Calculated properties

At the r²SCAN level, BiMg2O4 in Fd-3m shows a volume per atom of 12.3 Å^3/atom. At the r²SCAN level, Be₂Si₂Sb₃P in No. 5 shows a volume per atom of 22.3 Å^3/atom.